First-principles data

A surface Hf atom (bonded to 6 O, and to C of the adsorbate; 3.8 Å below the adsorbate-free surface's top heavy atom) beside intact adsorbed CF2 on amorphous HfO2 with 6.7 OH groups/nm² (surface coverage 0.84 nm⁻²) was studied in PBEsol ΔSCF on r²SCAN+rVV10 geometries (remark: its lab check passed, but had no case like this; one small patch, and a learned potential made the glass; partly dissociated, with a bond stretched by over 18%; at best metastable, as a reacted form is lower; a bond of the surface opens; less sure for a transition metal in a compound), where its XPS chemical shift of Hf 4f7/2 from the substrate component equals -0.02 eV.